Computed values

[r2SCAN] cubic HfC (hafnium carbide) (Fm-3m, cubic), Cl bound to the C vacancy, Cl next to 6 Hf (remark: not checked against measurements): binding energy of interstitial chlorine to the vacancy excluding ZPE (positive for attraction) = 5.32 eV, interstitial Cl–vacancy binding energy including zero-point energy (positive = attractive) = 5.32 eV
[CCSD(T)//ωB97X-D3(BJ)] the gas-phase dissociative ionization e⁻ + TiCl3(OEt) → TiCl3 + OEt⁺ (rearranged) + 2 e⁻ (remark: not checked against measurements; some of this molecule's thresholds have a large triples correction): thermodynamic threshold (T = 0 K) = 10.67 eV
[HSE06 ΔSCF on r2SCAN geometries] amorphous indium-gallium oxide (3:1 In:Ga), In atom (neighbours O at 2.09, 2.10, 2.11, 2.14, 2.19 and 2.63 Å; nearest metal In at 3.22 Å; 3.15 Å from the defect) at interstitial H (charge +1; as a hydroxyl; nearest metals Ga at 2.5 Å, In at 2.5 Å, In at 2.6 Å, In at 2.6 Å and In at 3.1 Å) (remark: not checked against measurements; a learned potential made the glass; without the cell's charged background, about 0.2 eV higher per unit of positive charge): In 3d core-level binding energy shift relative to the In average in the defect-free film = 0.04 eV
[RPBE] Pd_4 cluster adsorbed on Rh(111), lowest form found, unreacted with the surface (remark: the same calculation in r2SCAN+rVV10 missed its lab check; a larger cell may hold a lower, longer shape): island binding energy per atom with respect to well-separated adatoms (> 0 if bound) = 0.22 eV, energy to remove one atom from the cluster as an isolated adatom = 0.35 eV, cohesive energy per atom of the adsorbed cluster, including its bonding to the surface, vs. free atoms (positive = bound) = 2.91 eV, energy cost of dividing into two surface-bound clusters with 2 and 2 atoms = 0.50 eV
[r2SCAN] amorphous oxide with a metal composition of In:Ga:Zn = 3:2:1, O atom (bonded to 2 In and 2 Ga; 3.69 Å from the defect) at interstitial H (charge -1; as H on metal; nearest metals In at 1.8 Å, In at 1.9 Å, Ga at 2.9 Å, Ga at 3.0 Å and Ga at 3.1 Å) (remark: such values missed their lab check; a learned potential made the glass; usually not the lowest form at this charge; includes a lasting rearrangement of the glass): ¹⁷O C_Q = -2.74 MHz, quadrupole asymmetry parameter η = 0.32
[PBEsol ΔSCF on r2SCAN+rVV10 geometries] AlN(0001) surface with 3/4 of the topmost Al atoms terminated by OH and the remaining 1/4 by H2O, surface O atom (bonded to H and Al; accepting an H bond from O, donating an H bond to O; level with the adsorbate-free surface's top heavy atom) beside intact adsorbed H2O, coverage 1.00 per nm² (remark: its lab check passed, but had no case like this; the slab has an unscreened polarization field; the surface is metastable, as it has a lower form; the slab's own field lowers the top's lines by roughly 0.55 eV against the substrate's): binding energy E_b of the oxygen 1s level with respect to the vacuum level of the surface without adsorbates (calibrated to one measured line) = 536.46 eV
[rev-vdW-DF2] subsurface interstitial O under the Pt(111) surface, the most weakly bound atom of an adsorbed layer of 4.2 O atoms/nm² (2 per cell), with the others left on the surface, most stable site 2.15 to 4.3 Å deep: wavenumber ν̃ of the lowest of three localised oxygen vibrations in a static lattice = 503 cm^-1, ν_mid(O) (middle of 3 modes, fixed host) = 512 cm^-1, vibrational wavenumber of O in the frozen host (highest of its three modes) = 515 cm^-1
[r2SCAN] TaN (Fm-3m), free-standing 0.78 nm thick (110) film, 5 atomic layers (remark: magnetic here, unlike the bulk, perhaps spuriously): largest local magnetic moment on any atom = 0.28 μ_B, min. on-site moment μ_min (negative if antiparallel to μ_max) = -0.02 μ_B, sum of local magnetic moments per 10-atom cell = 0.57 μ_B
[r2SCAN+rVV10//rev-vdW-DF2] SiH2Cl2 on Co/Si-terminated CoSi(100) with 13.7 preadsorbed Si atoms per nm², 1.17 nm² cell (remark: the same calculation in rev-vdW-DF2 missed its lab check on clean surfaces; the slab's lower magnetic state isn't used): binding energy to the surface (negative if bound) = -0.41 eV
[HSE06 on r2SCAN geometries] cubic CdTe (cadmium telluride) (F-43m, cubic), Ag_i at the Cd-terminated core of the 30° Shockley partial, Burgers vector 1/6⟨112⟩, line along ⟨110⟩, glide plane (111), core structure: glide set, unreconstructed, one defect per 18.5 Å of line (remark: not checked against measurements): ground-state charge of the core-segregated defect with E_F at the middle of the band gap = 1 e, thermodynamically stable defect charge state in bulk, midgap Fermi level = 1 e
[HSE06] substitutional indium (In_Hf) near the interface in an amorphous HfO2-on-In2O3 stack, both layers amorphous, 5.4 Å into the amorphous HfO2 from interface 1, at a site bonded to 7 O (remark: one site in one model; a metastable level; includes a wider rearrangement of the stack; involves a charge at which the stack's own anions bond to each other; this method missed its lab check; includes rebonding): total mass-weighted displacement, +1/0 = 22.5 amu^½ Å
[LC-ωPBE-D3(BJ)/SMD//B3LYP-D4 with no outer waters] the aqueous equilibrium [Ce(H2O)8]³⁺ + C4H4O5²⁻ ⇌ [Ce(C4H4O5)(H2O)6]⁺ + 2 H2O, ligand, in any protonation state: L-malate (remark: the same calculation in ωB97M-V/SMD missed its lab check; the method's mean absolute error on like measurements is 10.4 log units): decadic logarithm of the complexation constant at 25 °C = 13.7
[rev-vdW-DF2//r2SCAN+rVV10] 4H-SiC(000-1), with one H on each top C atom, after replacing 12.2 H per nm² by Cl, removal of one surface atom as SiCl4(g), 0.98 nm² cell (remark: not checked against measurements; a rebuilt layer, which a real surface needn't reach; an upper bound; on the hexagonally stacked one of this polytype's two terraces): energy required for removal at the least strongly held site found, any ligands being taken from the surface = 5.60 eV
[HSE06 on r2SCAN+rVV10 geometries] polar orthorhombic (Pca21) ZrO2 with Ce on 12.5% of the cation sites, (001) film at +2% biaxial strain, one quasi-random Zr28Ce4O64 cell, uniform polarization reversal with oxygen crossing the cation planes, through Pbcm: theoretical band gap (at the transition state) = 3.5 eV
[r2SCAN] N-decorated regular Si-Si bond near the Si4O5N2/Si(001) interface, 0.1 Å into the amorphous Si4O5N2 from interface 2 (remark: one site in one model; a lower state of another sort isn't counted; the defect moves or rebonds away from this site; not checked against measurements): binding energy E_b with respect to a free N atom (E_F at the Si CBM, E_b > 0 if bound) = 6.10 eV
[PBE0-D3(BJ)//ωB97X-D3(BJ)] gas-phase ion-pair formation e⁻ + Nb(O)Et3 → NbEt3⁺ + O⁻ + e⁻ (remark: not checked against measurements): thermodynamic threshold (T = 0 K) = 11.65 eV
[rev-vdW-DF2//r2SCAN+rVV10] GaN(0001) with 75% of the surface Ga atoms terminated by OH and 25% by H2O, after replacement of 2.9 OH/nm² with Br, reaction OH(surface) + HBr(g) → Br(surface) + H2O(g), 1.05 nm² cell (remark: not checked against measurements; a rebuilt layer, which a real surface needn't reach; the polar slab has an unscreened field; the starting surface has a lower form): mean reaction energy between 1.0 nm⁻² and this coverage = -0.59 eV
[r2SCAN+rVV10] clean (10-10) surface of wurtzite ZnO, Ti atom (in C9H21O3Ti; bonded to 3 O, and to 2 O and Zn of the surface) of the adsorbed product of the step Ti(OiPr)4 → Ti(OiPr)3* + OiPr*, coverage 0.75 per nm² (remark: the product may have lower forms): minimum Ti–O bond length = 1.77 Å, length of the longest titanium–oxygen bond = 1.96 Å, length of the shortest bond from titanium to surface oxygen = 1.96 Å, max. Ti-O bond length (adsorbate-substrate) = 2.02 Å, Ti–Zn bond length to the surface = 2.62 Å, height above the topmost non-hydrogen atom of the adsorbate-free surface = 1.3 Å
[binary-encounter-Bethe (BEB) theory on G0W0 levels//ωB97X-D3(BJ)] gaseous GaMe(NCO), name: (isocyanato)(methyl)gallium (remark: not checked against measurements): total ionization cross section at an incident electron energy of 70 eV = 11.0 Å², total ionization cross section at an incident electron energy of 100 eV = 11.0 Å², total ionization cross section at an incident electron energy of 200 eV = 9.16 Å², total ionization cross section at an incident electron energy of 500 eV = 5.73 Å², total ionization cross section at an incident electron energy of 1000 eV = 3.61 Å²
[r2SCAN] hexagonal La2O3 (P-3m1), Al on La's site next to N on O's site, charge +4, at a 4-fold site of O, C1 symmetry, local vibrational mode: the 3rd highest of 6, mainly a stretch of O-Al (remark: its lab check passed, but had no case like this): Δω_harm (¹⁶O → ¹⁸O at an O site 1.75 Å from the defect Al) = -16.0 cm^-1
[HSE06 on r2SCAN+rVV10 geometries] polar Pca2₁ phase of HfO2 with 6.25 cat.% Sc and compensating vacancies on 1.56% of O sites, clamped to the polar phase's (001) plane at -1% biaxial strain, in its own lowest orientation, one quasi-random Hf30Sc2O63 cell (remark: not checked against measurements): theoretical band gap (counting any defect levels) = 5.0 eV
[binary-encounter-Bethe (BEB) theory on G0W0 levels//ωB97X-D3(BJ)] gaseous B(NH2), name: amidoboron (remark: not checked against measurements): total ionization cross section at an incident electron energy of 10 eV = 0.163 Å², total ionization cross section at an incident electron energy of 12 eV = 0.539 Å², total ionization cross section at an incident electron energy of 15 eV = 1.21 Å², total ionization cross section at an incident electron energy of 20 eV = 2.15 Å², total ionization cross section at an incident electron energy of 30 eV = 3.55 Å², total ionization cross section at an incident electron energy of 50 eV = 4.64 Å²
[HSE06 on r2SCAN geometries] amorphous oxide with a metal composition of In:Ga:Zn = 4:1:1, O atom (bonded to 3 In; 2.72 Å from the defect) at an O vacancy holding two H (charge 0; as two H on metals; the missing O was bonded to 4 In; nearest metals In at 2.1 Å, In at 2.2 Å, In at 2.3 Å, In at 2.4 Å and Ga at 3.2 Å) (remark: such values missed their lab check; a learned potential made the glass): ¹⁷O C_Q = 5.95 MHz
[rev-vdW-DF2//r2SCAN+rVV10] periodic bulk crystal of LaCl3 (P63/m), etch reaction LaCl3(s) + 2 HI(g) → LaClI2(g) + 2 HCl(g) (remark: only r2SCAN+rVV10 has a lab check's verdict): overall reaction energy per atom removed = 3.31 eV